DFT results

Q: What does r2SCAN+rVV10 give for Be<sub>6</sub>SnTe<sub>8</sub> (space group #111) (temperature: 300)?
A: The c-axis lattice thermal conductivity at room temperature from the Boltzmann transport equation with r2SCAN is 6.63 W/m·K.

Q: What does r2SCAN+rVV10 give for MoTeSe (space group #164)?
A: The ΔH<sub>f</sub> is -0.5 eV/atom.

Q: What does DFT-r2SCAN give for InSb<sub>2</sub>Se<sub>4</sub>I (space group #12)?
A: The crystallographic density D<sub>x</sub> is 4.56 g/cm^3, the energy above the convex hull of competing phases is 23 meV/atom and the cohesive energy of the solid is 2.78 eV/atom.

Task: estimate the r2SCAN+rVV10 result for InGa<sub>2</sub>P<sub>3</sub> (space group #119).
Answer: bulk modulus B 83 GPa

Task: estimate the r2SCAN+rVV10 result for K<sub>2</sub>Li<sub>2</sub>Ba<sub>4</sub>Ag<sub>4</sub>Po<sub>3</sub>Te<sub>9</sub> (space group #25).
Answer: energy above the convex hull of competing phases 0 meV/atom and DOS(E<sub>F</sub>) 0.11 per eV per atom

Task: estimate the r2SCAN+rVV10 result for Tl4PbTe3 (space group I4/mcm).
Answer: ΔH<sub>f</sub> -0.4 eV/atom

Task: estimate the DFT-r2SCAN result for InMo<sub>3</sub>Se<sub>6</sub> (space group #38).
Answer: ΔH<sub>f</sub> -0.6 eV/atom

Task: estimate the DFT-HSE06 result for Li5CuBi2 (space group P-4m2).
Answer: computed lowest direct bandgap 0.73 eV